Calculated properties

With PBEsol, we obtain for Ba5Se3STe (No. 44) an enthalpy of mixing ΔH_mix from the Immm end members Ba5Se4Te and Ba5S4Te of 4.515 meV per atom and a direction-averaged hole mass mh (harmonic mean) of 0.489 mₑ.

Calculations on Ba5SeS3Te (Imm2) with LDA (remark: doubtful: it includes the strain energy of another functional's geometry) yield an enthalpy of mixing ΔH_mix from the Immm end members Ba5Se4Te and Ba5S4Te of 6.216 meV per atom.

Calculations on Ba5Se2S2Te (No. 71) with B1WC (remark: doubtful: it includes the strain energy of another functional's geometry) yield an enthalpy of mixing ΔH_mix from the Immm end members Ba5Se4Te and Ba5S4Te of 9.028 meV per atom.